Simulation summary

Within LAK on r2SCAN geometries, an O atom (bonded to 1 In and 2 Ga; 3.36 Å from the defect) at interstitial H (charge -1; as a hydroxyl; nearest metals Ga at 2.3 Å, In at 2.6 Å, Zn at 3.0 Å, Ga at 3.1 Å and In at 3.1 Å) in amorphous InGaZnO4 of low density (4.75 g/cm³) (remark: such values missed their lab check; a learned potential made the glass; metals trap two of the electrons, and in HSE06 such forms are almost never as stable as charge +1) is found to have a nuclear quadrupole coupling constant C_Q of ¹⁷O of 4.87 MHz.